- bare TiN(100) slab, H2O adsorbed on a full inhibitor layer of pyridine (bound by pyridine → C5H4N* + ½ H2; 4.5 per nm²), cell footprint 1.78 nm²: rev-vdW-DF2//r2SCAN+rVV10 (remark: r2SCAN+rVV10 missed its lab check on layers' densities and losses) adsorption energy for molecular (undissociated) adsorption, negative if favorable -0.84 eV
- amorphous Si₃N₄, surface groups: 4.3 NH₂/nm² + 4.3 NH/nm², reaction [C2H3O2]* + HfCpCl3 → Cl* + [C2H3O2]Hf(C5H5)Cl2 (HfCpCl3 = trichloro(cyclopentadienyl)hafnium) at a full inhibitor layer of acetic acid (bound by AcOH + NH2* → C2H3O2* + NH3; 4.3 per nm²), cell footprint 1.16 nm²: ωB97M-V//r2SCAN+rVV10 (remark: not checked against measurements; from a constrained structure, not a true saddle; its edge-sharing tetrahedra may be unusually reactive; one patch of a glass that a learned potential made; the slab has a lower form; the true top may be higher) transition-state energy relative to the separated reactants 0.21 eV, transition-state energy relative to the adsorbed state 1.48 eV
- bare Cu(111), ordered monolayer of the alkyne C12H5F17 (R-C≡CH → RCC* + ½ H2, R = 1H,1H,2H,2H-perfluorodecyl), 3.04 molecules per nm², 1 per cell: BEEF-vdW on rev-vdW-DF2 geometries (remark: this kind of calculation missed its lab check; such changes were mostly too negative) overlayer-induced change in work function ΔW -0.31 eV
- amorphous-phase InGaZnO₄, Zn atom (bonded to 4 O; 3.57 Å from the defect) at an O vacancy holding one H (charge +1; as H on metal; the missing O was bonded to 1 Ga and 2 Zn; nearest metals Zn at 1.8 Å, Zn at 2.6 Å, Ga at 3.5 Å, Zn at 3.6 Å and Zn at 3.6 Å): DFT (r2SCAN) (remark: such values missed their lab check; a learned potential made the glass; includes a lasting rearrangement of the glass; the sign means little, as η is near 1) QCC C_Q for Zn-67 -42.7 MHz, EFG asymmetry parameter η 0.97
- cyclo-C(CCH₂)CCCHCH_ads at the Ni/Si-terminated NiSi(111) surface: RPBE//rev-vdW-DF2 (remark: the same calculation in rev-vdW-DF2 missed its lab check) formation energy w.r.t. CH₄(g) + H₂(g) 9.74 eV
- Ti [P63/mmc], Ge on Ti's site at the I2 stacking fault on (0001): DFT (r2SCAN) (remark: this method probably overstates the magnetism) magnetic moment of Ge at the site nearest the fault plane 0.00 μ_B
- amorphous Al₂O₃ with 7.2 OH/nm², MoO2Cl2 adsorbed on a full inhibitor layer of benzotriazole (bound by benzotriazole + OH* → C6H4N3* + H2O; 3.6 per nm²), in-plane cell area 1.11 nm², pressure of the gas 10 Pa: transition-state theory on r2SCAN+rVV10 (remark: not checked against measurements; one patch of a glass that a learned potential made; the slab has a lower form; with estimated vibrations) log10 of the equilibrium site occupancy (fraction of sites) by the intact molecule at 400 °C, neglecting reactions -9.6
- CH₃CH(CH₃)CH₃* dissociation to CH₃CH(CH₂)CH₃* + H* on the IrAl(110) surface exposing both Al and Ir: optB88-vdW//rev-vdW-DF2 (remark: not checked against measurements) reaction energy E_rxn, non-interacting separate adsorbates 0.15 eV
- isolated Ti⁰–Ta⁰ atom pair, lowest electronic state found, head-on collision, vs. center-of-mass energy: scalar-relativistic LDA (remark: not checked against measurements) classical turning point at 300 eV 0.832 Å, classical turning point at 1000 eV 0.616 Å, classical turning point at 3000 eV 0.4422 Å
- bare Ru(0001), inhibitor layer of p-toluidine (bound by toluidine → C7H8N* + ½ H2), 1.57 nm² cell: rev-vdW-DF2//r2SCAN+rVV10 (remark: r2SCAN+rVV10 missed its lab check on layers' densities and losses) saturation packing density, limited by available sites or by a loss of over 2.0 eV in energy gain relative to the first molecule 1.9 molecules per nm²
- reaction Cu(iPr-amd)* → Cu(CH3CH(CH2)NC(CH3)NCH(CH3)CH3)* + H* on Al-terminated θ-CuAl2(001) precovered with 21.9 Cu per nm², 1.83 nm² cell, iPr-amd: N,N'-diisopropylacetamidinate: harmonic transition-state theory on rev-vdW-DF2 (remark: this method missed its lab check on clean surfaces' barriers; the surface itself rearranges; counts from the reactant's rearranged layer; the top may be too high, as its layer is in a higher form than the reactant's; the layer is metastable; may be too fast, as any rise to the separated fragments isn't counted) log10 of the reaction probability per gas-surface collision at 300 °C 0.0
- aqueous reaction H2O + H16GeSi9 (SMILES [SiH2]1[SiH]2[SiH2][SiH]3[SiH2][SiH]1[SiH2][GeH]([SiH2]2)[SiH2]3) → H18GeOSi9 (SMILES [OH][GeH]1[SiH2][SiH]2[SiH2][SiH]([SiH3])[SiH2][SiH]([SiH2]2)[SiH2]1), purely implicit solvation in pure water, undissociated molecules at 1 M: ωB97M-V/C-PCM//B3LYP-D4 (remark: checked against only a few measurements) Δ_rG(25 °C) 42.7 kJ mol⁻¹
- gas-phase ligand exchange between B(CH₃)₃ and Si₂H₆ to form BH(CH₃)₂ and CH₃SiH₂SiH₃: transition-state theory with Eckart tunneling on PBE0-D3(BJ)//ωB97X-D3(BJ) (remark: not checked against measurements) log₁₀ of the rate coefficient in cm³ molecule⁻¹ s⁻¹ at 100 °C in the high-pressure limit -28.8, log₁₀ of the rate coefficient in cm³ molecule⁻¹ s⁻¹ at 200 °C in the high-pressure limit -25.9, log₁₀ of the rate coefficient in cm³ molecule⁻¹ s⁻¹ at 300 °C in the high-pressure limit -23.9, log₁₀ of the rate coefficient in cm³ molecule⁻¹ s⁻¹ at 400 °C in the high-pressure limit -22.5
- elementary step NH₃(ads) + F(ads) → NH₂(ads) + HF(ads) on the Al-terminated (110) surface of Al₃Ta: harmonic transition-state theory on optB88-vdW//rev-vdW-DF2 (remark: the same calculation in rev-vdW-DF2 missed its lab check on barriers; a lower minimum lies just before the saddle) log10 k_fwd (s⁻¹ per site, unit coverages) at 200 °C -2.2, log10 k_fwd (s⁻¹ per site, unit coverages) at 300 °C 0.4, log10 k_fwd (s⁻¹ per site, unit coverages) at 400 °C 2.2
- isolated Co⁰–In⁰ atom pair, lowest electronic state found, classical scattering, repulsive part of the potential, vs. center-of-mass energy: scalar-relativistic MP2 (remark: not checked against measurements; less sure, as one determinant describes the pair poorly; far from CCSD(T), as second order isn't enough) momentum-transfer cross section at 100 eV 4.39 Å², momentum-transfer cross section at 300 eV 2.72 Å²
- OH-terminated α-cristobalite SiO₂(101) bearing 4.9 single Si–OH groups per square nanometer, O atom (in F4HOW; bonded to H and W; donating an H bond to O) of the adsorbed product of the step O-WF5* + H2O → O-WF4(OH)* + HF (earlier: WF6 binds at O-H and loses F as HF), adsorption density 0.61 nm⁻²: HSE06 ΔSCF on r2SCAN+rVV10 geometries (remark: not checked against measurements; the product may have lower forms) O 1s CLS relative to O coordinated to 2 H in an isolated H₂O molecule -1.47 eV